crystal & symmetry & theory & volume per atom [A^3/atom] \\
\hline
Nd3NiGaS7 & P63 & DFT-r2SCAN & 21.9 \\
MnRu$_3$Al$_4$ intermetallic & I4/mmm, No. 139 & DFT-r2SCAN & 13.4 \\
zirconium gallium silicide Zr$_2$GaSi & Amm2, No. 38 & DFT-r2SCAN & 18.4 \\
CsGaH2 & Pnma & DFT-r2SCAN & 22.4 \\
C$_{12}$H$_{16}$Cl$_3$N$_8$Ru & C2/c, No. 15 & r²SCAN+rVV10 & 10.6 \\
TiNb$_6$In$_2$ intermetallic & C2/m, No. 12 & DFT-r2SCAN & 18.7 \\
iron germanide Fe$_4$Ge & I4/m, No. 87 & DFT-r2SCAN & 12.2 \\
CaZrSb2 & R3m & r²SCAN+rVV10 & 28.4 \\
YMgNi$_4$Sn$_2$ intermetallic & R-3m, No. 166 & DFT-r2SCAN & 16.0 \\
potassium lithium neptunium bromide KLiNpBr$_5$ & C2/c, No. 15 & r²SCAN+U & 35.8 \\
RbNa6Hg4 & P-6m2 & DFT-r2SCAN & 31.1 \\
Zr3Ta2Ge3 & P63/mcm & DFT-r2SCAN & 18.5 \\
TaNb$_2$Co$_9$ intermetallic & R-3m, No. 166 & DFT-r2SCAN & 11.9 \\
MgPd$_6$Ag$_5$ intermetallic & Cmmm, No. 65 & DFT-r2SCAN & 15.9 \\
Ni(O2)2(SO4)2 & P-1 & r²SCAN+rVV10 & 13.0 \\
CaMg$_6$Zn$_2$ intermetallic & P4/mmm, No. 123 & DFT-r2SCAN & 22.5 \\